Calculated properties

According to CCSD(T)//ωB97X-D3(BJ), the gas-phase dissociative electron attachment e⁻ + InH(NMe3) → In(NMe3) + H⁻ (remark: not checked against measurements) has a thermochemical onset at 0 K of 1.90 eV.